Within rev-vdW-DF2, rhombohedral CsGeBr₃ in #160 is found to have a formation energy of -1.2 eV per atom. Aurivillius-phase SrBi₂Nb₂O₉ in #36 was studied in r²SCAN+rVV10, corrected for spin-orbit coupling, where its formation energy equals -2.5 eV per atom. Within r²SCAN+D3, lithium copper titanium sulfide (LiCu₃TiS₄) in #215 is found to have a formation energy of -0.9 eV per atom. Measurements on HfSi (Pnma) find a formation enthalpy of -142 kJ/mol (298 K). FeB-type HfSi in #62 was studied in rev-vdW-DF2, where its formation energy equals -0.8 eV per atom.